1. GaSb (space group F$\bar{4}$3m), Ga primary knock-on atom (PKA), bonded to 4 Sb, 144-atom cell at 0 K, kicked along [0.34 0.92 -1], 49° from pointing at a bonded neighbour, on a line that passes 1.1 Å from the Ga atom 4.2 Å ahead: r²SCAN molecular dynamics (remark: not checked against measurements) stored energy of the relaxed damage for a recoil energy of 6.91 eV 4.08 eV